BN in F-43m, C on N's site next to Mg on B's site, charge -1, spin 1/2, about C3v symmetry, nucleus: B with 1 C at 1.54 Å and 3 N at 1.57 to 1.58 Å, 1.54 Å from the atom with the most spin, mean of 3 alike by r2SCAN on HSE06 geometries -> ¹¹B quadrupolar coupling constant C_Q -1.46 MHz, atomic spin population (Voronoi partitioning) -0.003 electrons